{"formula": "HfF4(-111) surface", "case": "top Hf atom (originally bonded to 6 F) carrying 4 OCH3 (the surface has 4 F fewer), in-plane supercell area: 1.78 nm2", "xc": "r2SCAN+rVV10", "remark": "a state may be metastable", "net Bader charge on the Hf atom [e]": 2.73, "summed ligand Bader charge [e]": -2.46, "Δz of the Hf atom (positive outward) [Å]": 0.02, "minimum Hf-surface bond length [Å]": 2.10, "number of remaining Hf–surface bonds": 2}